Computed values

Crystal & Symmetry & Theory & Result \\
\hline
AgB2O4 & I-42d & HSE06 hybrid DFT & electronic permittivity 4.04; refractive index 2.01; birefringence 0.070; reflectance below the gap 0.113; electronic polarisability 8.28 Å³ per formula unit \\
cubic AuBaBiSr & F-43m & r²SCAN and r²SCAN+rVV10 & electronic permittivity 19.0; ionic permittivity 11.1; refractive index 4.36; birefringence 0.000; reflectance below the gap 0.393; electronic polarisability 27.2 Å³ per formula unit \\